Computed values

Task: estimate the DD-PBE0 on HSE06 geometries result for Zn on Sn's site in rutile SnO2 [P42/mnm] (charge 0, spin 1, about C2v symmetry, nucleus: Sn with 6 O at 2.01 to 2.08 Å, 4.71 Å from the atom with the most spin, mean of 2 alike) (remark: a lower, rearranged state exists; the isotropic part lacks core polarization).
Answer: isotropic ¹¹⁹Sn hyperfine coupling a 7.12 MHz and axial ¹¹⁹Sn hyperfine coupling b (A∥ = a + 2b) 0.14 MHz